First-principles data

We ran r2SCAN+rVV10 and PBEsol on Pr₂Br₅ (P2₁/m, #11) and found that its highest longitudinal-optic (LO) polar mode frequency is 190 cm-1.
When ordered Hg₀.₅Zn₀.₅S (I4̄2d, #122) is calculated with r2SCAN meta-GGA, the highest longitudinal-optic (LO) polar mode frequency is 330 cm-1.
We ran r2SCAN+U and HSE06 on Ba2Co(SeO3)2Cl2 (Pnnm) and found that its highest longitudinal-optic (LO) polar mode frequency is 844 cm-1.
We ran r2SCAN and r2SCAN+rVV10 on potassium pentasulfide (P2₁2₁2₁, #19) and found that its highest longitudinal-optic (LO) polar mode frequency is 502 cm-1.
When ZnCrO4 (Cmcm) is calculated with r2SCAN meta-GGA, the highest longitudinal-optic (LO) polar mode frequency is 1025 cm-1.
We ran r2SCAN and HSE06 on Ca₂FeN₂ (C2/m, #12) and found that its highest longitudinal-optic (LO) polar mode frequency is 713 cm-1.
When ordered Ga₀.₈₇₅Al₀.₁₂₅P (F4̄3m, #216) is calculated with r2SCAN meta-GGA, the highest longitudinal-optic (LO) polar mode frequency is 448 cm-1.
When ThGeO4 (I41/amd) is calculated with r2SCAN meta-GGA, the highest longitudinal-optic (LO) polar mode frequency is 832 cm-1.
When Mo₃Te₂Se₄ (P3m1, #156) is calculated with r2SCAN and r2SCAN+rVV10, the highest longitudinal-optic (LO) polar mode frequency is 347 cm-1.
When Ag₂CuF₆ (P2₁/c, #14) is calculated with PBEsol+U, the highest longitudinal-optic (LO) polar mode frequency is 529 cm-1.
When antifluorite sodium sulfide is calculated with r2SCAN meta-GGA, the highest longitudinal-optic (LO) polar mode frequency is 296 cm-1.
We ran r2SCAN+rVV10 and PBEsol+U on MgMn₃Te₄ (P4̄m2, #115) and found that its highest longitudinal-optic (LO) polar mode frequency is 296 cm-1.